AlH3(N(CH3)3) adsorbed on Al/Rh-terminated RhAl(110) precovered with 5.9 Cl per nm², surface cell area 1.01 nm² / rev-vdW-DF2 (remark: this method missed its lab check on clean surfaces; the layer rearranges into a higher form than its reference, and a lower one may exist) / adsorption energy ΔE_ads (exothermic negative): -2.84 eV
MeOH adsorbed on 4H-SiC(000-1), with one H on each top C atom, coverage 1.02 per nm², intact / ωB97M-V//r2SCAN+rVV10 (remark: not checked against measurements) / adsorbate binding energy Eb (more negative = stronger binding): -0.26 eV
SiH₃Cl* on Mo₃Si(110) (Si-terminated) with 17.0 O per nm² pre-adsorbed, surface cell area 1.35 nm² / RPBE//rev-vdW-DF2 (remark: the same calculation in rev-vdW-DF2 missed its lab check on clean surfaces; the surface itself rearranges; the layer rearranges into a lower form than its reference; it may split as it lands; the search may have missed a lower arrangement of the layer; may include a further rebuilding of the surface) / adsorption energy ΔE_ads (exothermic negative): 0.14 eV
Mo(CO)6 adsorbed on Si0.5Ge0.5(100), with OH on each dimer's Si and H on its Ge, on alternate sides of the row, coverage 0.82 per nm², intact / rev-vdW-DF2//r2SCAN+rVV10 (remark: not checked against measurements; one random arrangement of the alloy) / adsorbate binding energy Eb (more negative = stronger binding): -0.50 eV
pentakis(dimethylamino)tantalum on bare copper (100), 0.99 intact molecules per nm² / rev-vdW-DF2 (remark: the same calculation in r2SCAN+rVV10 missed its lab check) / adsorbate binding energy Eb (more negative = stronger binding): -1.04 eV
CF₂/α-cristobalite SiO₂(101) with 4.9 Si–H nm⁻², 0.61 intact molecules per nm² / ωB97M-V//r2SCAN+rVV10 (remark: not checked against measurements; at best metastable, as a reacted form is lower in r2SCAN+rVV10) / adsorbate binding energy Eb (more negative = stronger binding): -0.20 eV
N2 adsorbed on Al-terminated NiAl(100) / rev-vdW-DF2 (remark: this method missed its lab check) / adsorption energy ΔE_ads (exothermic negative): -1.00 eV / energy of formation from NH₃(g) and H₂(g): 0.68 eV
SiHMe3 adsorbed on fluorinated bixbyite Y2O3(111), with 3.1 bridging F per nm², coverage 0.52 per nm², intact / HSE06-D3//r2SCAN+rVV10 (remark: not checked against measurements) / adsorbate binding energy Eb (more negative = stronger binding): -1.14 eV
TaCl₅* on Al₃Ta(110) (Al-terminated) with 17.2 H per nm² pre-adsorbed, surface cell area 1.4 nm² / optB88-vdW//rev-vdW-DF2 (remark: the same calculation in rev-vdW-DF2 missed its lab check on clean surfaces; the surface itself rearranges; it may split as it lands; the search may have missed a lower arrangement of the layer; may include a further rebuilding of the surface) / adsorption energy ΔE_ads (exothermic negative): -1.71 eV
IrCl(CO)₃* on Si-terminated IrSi(011) (b < a < c) at a preadsorbed Si coverage of 7.6 nm⁻², surface cell area 1.57 nm² / RPBE//rev-vdW-DF2 (remark: the same calculation in rev-vdW-DF2 missed its lab check on clean surfaces; an adsorbed state may be short-lived; it may split as it lands) / adsorption energy ΔE_ads (exothermic negative): -1.30 eV / adsorption energy difference from the bare surface (positive if weaker): 0.28 eV
Co(CO)4 adsorbed on Si-terminated CoSi2(111) precovered with 5.4 Co per nm², 1.12 nm² cell / rev-vdW-DF2 (remark: this method missed its lab check on clean surfaces; an adsorbed state may be short-lived; it may split as it lands) / adsorption energy ΔE_ads (exothermic negative): -3.34 eV / adsorption energy difference from the bare surface (positive if weaker): -1.45 eV
atomic N adsorbed on bare Ge(111), with adatoms and rest atoms (2×2), 0.60/nm² coverage / r2SCAN+rVV10 (remark: this method missed its lab check; a bond of the surface opens) / adsorbate binding energy Eb (more negative = stronger binding): -3.64 eV / adsorption energy with respect to 1/2 N₂(g): 1.16 eV
CH₄_ad on the CoAl(110) facet terminated by both Al and Co and already bearing Al(CH₃) at a surface density of 6.6 nm⁻², surface cell area 0.91 nm² / r2SCAN+rVV10//rev-vdW-DF2 (remark: the same calculation in rev-vdW-DF2 missed its lab check on clean surfaces; the slab's lower magnetic state isn't used) / adsorption energy ΔE_ads (exothermic negative): -0.10 eV / adsorption energy difference from the bare surface (positive if weaker): 0.02 eV
MoO₂Br₂/MoSi₂(110) (tetragonal phase, Mo/Si-terminated) / r2SCAN+rVV10//rev-vdW-DF2 (remark: the same calculation in rev-vdW-DF2 missed its lab check) / adsorption energy ΔE_ads (exothermic negative): -4.21 eV / E_form using solid Mo and HBr, H₂O and H₂ gases as references: -4.67 eV
O₃ adsorbed on GaN(0001) with 3/4 of the surface Ga atoms capped by H, 0.95 intact molecules per nm² / r2SCAN+rVV10 (remark: not checked against measurements; the gap nearly closes, so it's sensitive to the cell and method; the slab has an unscreened polarization field; at best metastable, as a reacted form is lower in r2SCAN+rVV10; a bond of the surface opens) / adsorbate binding energy Eb (more negative = stronger binding): -1.58 eV
HfCp(NMe2)3 adsorbed on hydroxylated β-Ga2O3(010), with 5.8 terminal OH and 5.8 bridging OH per nm², coverage 0.73 per nm², intact / ωB97M-V//r2SCAN+rVV10 (remark: not checked against measurements; at best metastable, as a reacted form is lower in r2SCAN+rVV10) / adsorbate binding energy Eb (more negative = stronger binding): -1.26 eV
HCOOH adsorbed on Mo(110) precovered with 1.7 C6H6 per nm², 1.75 nm² cell / optB88-vdW//rev-vdW-DF2 (remark: the same calculation in rev-vdW-DF2 missed its lab check on clean surfaces) / adsorption energy ΔE_ads (exothermic negative): -1.72 eV
CF2 adsorbed on Si(111), with one OH on each top Si atom, coverage 0.87 per nm², intact / HSE06-D3//r2SCAN+rVV10 (remark: not checked against measurements; an idealized termination; at best metastable, as a reacted form is lower in r2SCAN+rVV10) / adsorbate binding energy Eb (more negative = stronger binding): -0.38 eV
Si₂Cl₆/C54-TiSi₂(111) (Si-terminated, Si precoverage 8.8 nm⁻²), surface cell area 1.36 nm² / optB88-vdW//rev-vdW-DF2 (remark: the same calculation in rev-vdW-DF2 missed its lab check on clean surfaces) / adsorption energy ΔE_ads (exothermic negative): -0.72 eV / adsorption energy difference from the bare surface (positive if weaker): -0.07 eV
O₃ adsorbed on O-precovered Rh(211) with 7.5 O atoms per nm², surface cell area 1.07 nm² / optB88-vdW//rev-vdW-DF2 (remark: the same calculation in rev-vdW-DF2 missed its lab check on clean surfaces; a stray imaginary mode, so a lower structure may lie near; an adsorbed state may be short-lived; it may split as it lands) / adsorption energy ΔE_ads (exothermic negative): -2.08 eV / adsorption energy difference from the bare surface (positive if weaker): 1.04 eV
ZnEt2 adsorbed on hydroxylated monoclinic ZrO2(-111), with 2.3 terminal OH, 2.3 bridging OH and 2.3 H2O per nm², 0.75 intact molecules per nm² / RPBE-D3//r2SCAN+rVV10 (remark: not checked against measurements) / adsorbate binding energy Eb (more negative = stronger binding): -0.55 eV
CH₃-precovered (7.8 nm⁻²), Si-terminated NbSi₂(101̄2) with adsorbed SiHCl₃, surface cell area 1.53 nm² / rev-vdW-DF2 (remark: this method missed its lab check on clean surfaces; the surface itself rearranges; may include a further rebuilding of the surface) / adsorption energy ΔE_ads (exothermic negative): -0.33 eV
Ru(EtCp)2 adsorbed on a free monolayer of WS2, 0.72 intact molecules per nm² / HSE06-D3//r2SCAN+rVV10 (remark: not checked against measurements) / adsorbate binding energy Eb (more negative = stronger binding): -1.04 eV
SiMe3Cl adsorbed on bare diamond(100), with symmetric dimers (2×1), 0.99 intact molecules per nm² / rev-vdW-DF2//r2SCAN+rVV10 (remark: the same calculation in r2SCAN+rVV10 missed its lab check; at best metastable, as a reacted form is lower in r2SCAN+rVV10) / adsorbate binding energy Eb (more negative = stronger binding): -0.42 eV